1. slab model of the orthorhombic Pca21 Hf0.5Zr0.5O2 (011) surface (free-standing, 8 cation layers), polarization along the c axis, alternating Hf/Zr layers, coverage of 1 HCl per 37 Å² on each surface: r2SCAN+rVV10 (remark: not checked against measurements; it may have no barrier to the lower form; only metastable) mean bond length of Cl bound to 1 cation (at the polarization's positive face) 2.41 Å, mean Bader charge of Cl bound to 1 cation (at the polarization's positive face) -0.68 e, mean bond length of OH bound to 2 cations (at the polarization's positive face) 2.20 Å, mean Bader charge of OH bound to 2 cations (at the polarization's positive face) -0.71 e